Calculations on 1T-PtS2 (shear strain of +4.5% between the [11-20] and [0001] directions) with DFT-r2SCAN yield a calculated direct gap E_g,dir of 0.956 eV. Calculations on Rb4IrS4 (rubidium iridium sulfide) in C2/m with DFT-PBEsol (remark: not the ground state) yield a mean distance between the Rb site and its first-shell neighbors of 3.665 angstrom. With HLE17, we obtain for the Ca-Au-Ga-Al compound Ca2Au2Ga3Al in Cm a near-Fermi-level density of states (DOS, window half-width ≈ 0.2 eV) of 0.324 states/eV per atom. Calculations on K2Au2TiSe4 (potassium gold titanium selenide) in C222 (lattice fixed to that of K2Ag2TiSe4) with DFT-r2SCAN yield a median of the optical transition energies of 4.220 eV.